DFT results

hexagonal tantalum digermanide in P6222, pressurized to 15 GPa by r2SCAN (remark: without LO-TO splitting) -> maximum zone-center phonon frequency (no LO-TO splitting) 281 cm⁻¹